Calculations on BiZrS2 (C2/c) with r²SCAN yield a mean Bader basin volume (Bi) of 33.3 Å³, a mean Bader basin volume (Zr) of 12.8 Å³ and a mean Bader basin volume (S) of 26.0 Å³. Calculations on TiReSi (P-62m) with r²SCAN yield a mean Bader basin volume (Ti) of 9.3 Å³, a mean Bader basin volume (Re) of 19.4 Å³ and a mean Bader basin volume (Si) of 14.0 Å³. With r²SCAN, we obtain for Y2CuSi2 (C2/m) a mean Bader basin volume (Y) of 16.2 Å³, a mean Bader basin volume (Cu) of 16.4 Å³ and a mean Bader basin volume (Si) of 24.0 Å³. Calculations on KTl2Rh3F12 (R-3m) with r²SCAN yield a mean Bader basin volume (K) of 18.3 Å³, a mean Bader basin volume (Tl) of 31.7 Å³, a mean Bader basin volume (Rh) of 12.1 Å³ and a mean Bader basin volume (F) of 13.9 Å³. Calculations on Y4NiMn3O12 (P-1) with r2SCAN+U yield a mean Bader basin volume (Y) of 12.0 Å³, a mean Bader basin volume (Ni) of 8.5 Å³, a mean Bader basin volume (Mn) of 7.2 Å³ and a mean Bader basin volume (O) of 12.0 Å³. With r2SCAN+U, we obtain for NaAgCuF6 (P42nm) a mean Bader basin volume (Na) of 7.8 Å³, a mean Bader basin volume (Ag) of 15.0 Å³, a mean Bader basin volume (Cu) of 7.2 Å³ and a mean Bader basin volume (F) of 14.2 Å³. Calculations on Ca2PdPt (Fm-3m) with r²SCAN yield a mean Bader basin volume (Ca) of 12.9 Å³, a mean Bader basin volume (Pd) of 26.8 Å³ and a mean Bader basin volume (Pt) of 31.5 Å³. With r²SCAN, we obtain for Cm2O2S (P-3m1) a mean Bader basin volume (Cm) of 17.9 Å³, a mean Bader basin volume (O) of 13.7 Å³ and a mean Bader basin volume (S) of 26.2 Å³. Calculations on Cu2HgSnTeS3 (Cm) with r²SCAN yield a mean Bader basin volume (Cu) of 14.9 Å³, a mean Bader basin volume (Hg) of 25.5 Å³, a mean Bader basin volume (Sn) of 21.0 Å³, a mean Bader basin volume (Te) of 34.6 Å³ and a mean Bader basin volume (S) of 25.4 Å³. Calculations on Sc2CuAg (P4/mmm) with r²SCAN yield a mean Bader basin volume (Sc) of 11.9 Å³, a mean Bader basin volume (Cu) of 23.1 Å³ and a mean Bader basin volume (Ag) of 26.7 Å³. With r²SCAN, we obtain for HfNb2Sn (P4/mmm) a mean Bader basin volume (Hf) of 16.0 Å³, a mean Bader basin volume (Nb) of 19.0 Å³ and a mean Bader basin volume (Sn) of 24.2 Å³. Calculations on Cd2AlTaO6 (P2_1/c) with r²SCAN yield a mean Bader basin volume (Cd) of 13.2 Å³, a mean Bader basin volume (Al) of 3.2 Å³, a mean Bader basin volume (Ta) of 8.7 Å³ and a mean Bader basin volume (O) of 11.7 Å³. Calculations on C14H20CuN4O12Zn (P-1) with r2SCAN+rVV10 yield a mean Bader basin volume (N) of 12.8 Å³, a mean Bader basin volume (H) of 4.3 Å³, a mean Bader basin volume (Cu) of 10.1 Å³, a mean Bader basin volume (Zn) of 9.2 Å³, a mean Bader basin volume (C) of 7.2 Å³ and a mean Bader basin volume (O) of 16.7 Å³. With r2SCAN+rVV10, we obtain for C15H14ClN5O4 (C2/c) a mean Bader basin volume (C) of 9.7 Å³, a mean Bader basin volume (H) of 5.6 Å³, a mean Bader basin volume (O) of 17.3 Å³, a mean Bader basin volume (N) of 13.2 Å³ and a mean Bader basin volume (Cl) of 5.5 Å³. Calculations on AgHgPaBr6 (P-31c) with r2SCAN+rVV10 yield a mean Bader basin volume (Ag) of 19.5 Å³, a mean Bader basin volume (Hg) of 43.0 Å³, a mean Bader basin volume (Pa) of 18.9 Å³ and a mean Bader basin volume (Br) of 36.5 Å³. With r²SCAN, we obtain for Pd4AuHgAs (P4/mmm) a mean Bader basin volume (Pd) of 16.7 Å³, a mean Bader basin volume (Au) of 18.4 Å³, a mean Bader basin volume (Hg) of 17.7 Å³ and a mean Bader basin volume (As) of 14.2 Å³. Calculations on MgPdIr2O6 (Cmmm) with r²SCAN yield a mean Bader basin volume (Mg) of 5.3 Å³, a mean Bader basin volume (Pd) of 15.1 Å³, a mean Bader basin volume (Ir) of 12.8 Å³ and a mean Bader basin volume (O) of 10.9 Å³. Calculations on HgPd4F12 (I4/mmm) with r²SCAN yield a mean Bader basin volume (Hg) of 16.6 Å³, a mean Bader basin volume (Pd) of 13.5 Å³ and a mean Bader basin volume (F) of 13.9 Å³. With r2SCAN+rVV10, we obtain for CsAtCl6 (R-3m) a mean Bader basin volume (Cs) of 36.7 Å³, a mean Bader basin volume (At) of 18.0 Å³ and a mean Bader basin volume (Cl) of 33.2 Å³. With r²SCAN, we obtain for VMnCoIr (Pmmm) a mean Bader basin volume (V) of 9.4 Å³, a mean Bader basin volume (Mn) of 10.2 Å³, a mean Bader basin volume (Co) of 13.0 Å³ and a mean Bader basin volume (Ir) of 19.6 Å³. Calculations on CaCu2Si2 (I4/mmm) with r²SCAN yield a mean Bader basin volume (Ca) of 12.9 Å³, a mean Bader basin volume (Cu) of 14.9 Å³ and a mean Bader basin volume (Si) of 18.8 Å³. Calculations on Fe5Ni (Cmmm) with r²SCAN yield a mean Bader basin volume (Fe) of 11.5 Å³ and a mean Bader basin volume (Ni) of 12.4 Å³. With r2SCAN+rVV10, we obtain for C14H10O5 (P-1) a mean Bader basin volume (C) of 8.9 Å³, a mean Bader basin volume (H) of 5.2 Å³ and a mean Bader basin volume (O) of 15.7 Å³. With r²SCAN, we obtain for Nb2NiPt9 (P4/mmm) a mean Bader basin volume (Nb) of 11.4 Å³, a mean Bader basin volume (Ni) of 10.6 Å³ and a mean Bader basin volume (Pt) of 16.6 Å³. Calculations on SrAu2Ga5 (C2/m) with r²SCAN yield a mean Bader basin volume (Sr) of 19.2 Å³, a mean Bader basin volume (Au) of 25.8 Å³ and a mean Bader basin volume (Ga) of 17.9 Å³. With r2SCAN+rVV10, we obtain for Ga4SnSb2Se (I-42m) a mean Bader basin volume (Ga) of 20.7 Å³, a mean Bader basin volume (Sn) of 32.4 Å³, a mean Bader basin volume (Sb) of 36.2 Å³ and a mean Bader basin volume (Se) of 32.1 Å³. Calculations on C12H16Cl2O2 (P21/c) with r2SCAN+rVV10 yield a mean Bader basin volume (C) of 9.0 Å³, a mean Bader basin volume (H) of 6.4 Å³, a mean Bader basin volume (O) of 13.8 Å³ and a mean Bader basin volume (Cl) of 30.2 Å³. Calculations on Y3Ir7B2 (R-3m) with r²SCAN yield a mean Bader basin volume (Y) of 13.9 Å³, a mean Bader basin volume (Ir) of 19.0 Å³ and a mean Bader basin volume (B) of 6.7 Å³. Calculations on Na5P3O10·6H2O (P-1) with r2SCAN+rVV10 yield a mean Bader basin volume (Na) of 8.6 Å³, a mean Bader basin volume (H) of 1.9 Å³, a mean Bader basin volume (P) of 2.9 Å³ and a mean Bader basin volume (O) of 18.0 Å³. With r2SCAN+rVV10, we obtain for La6GeP2S3 (C2/m) a mean Bader basin volume (La) of 22.8 Å³, a mean Bader basin volume (Ge) of 34.4 Å³, a mean Bader basin volume (P) of 32.1 Å³ and a mean Bader basin volume (S) of 29.8 Å³. Calculations on La2Pd3GeSi4 (P-4m2) with r²SCAN yield a mean Bader basin volume (La) of 20.9 Å³, a mean Bader basin volume (Pd) of 20.4 Å³, a mean Bader basin volume (Ge) of 18.9 Å³ and a mean Bader basin volume (Si) of 15.9 Å³. Calculations on Pd4Al3 (R-3) with r²SCAN yield a mean Bader basin volume (Pd) of 20.0 Å³ and a mean Bader basin volume (Al) of 6.7 Å³.